First-principles data

Crystal	Case	Theory	Remark	Transition level above valence band of amorphous InGaZn4O7 (+4/0) [eV]
an O vacancy with added NH near the interface of amorphous HfO2 on amorphous InGaZn4O7	0.6 Å into the amorphous InGaZn4O7 from interface 1	TASK	one site in one model; the glass itself may hold the carrier; the passivant doesn't stay bonded at the defect; includes a wider rearrangement of the stack; the same calculation in HSE06 missed its lab check	0.30